Calculated properties

Compound  Symmetry  Case  Theory  Result
GeBi2Te4  -  2D form, isotropic in-plane strain of +3%  HSE06@PBE  computed smallest direct gap 0.790 eV
K4AlTaCl12  R-3m  +2.4% biaxial strain in the (10-10) plane, other dimensions held  AM05  hole mass (harmonic mean over directions) 2.228 m_e